DFT results

reaction Mo(CH2CHCH2)Cp(CO)* → Mo(CH2CHCH2)(Cp)* + CO* on Mo(321) by rev-vdW-DF2 (remark: the barrier may be too low, as DFT didn't follow the whole path) => r(Mo···C) of the scissile bond in the transition structure 3.17 Å, absolute value of the transition-state imaginary frequency, frozen slab 67 cm⁻¹, net QTAIM charge on the adsorbate in the transition state -2.80 e, ZPE(TS) − ZPE(reactant state) -0.02 eV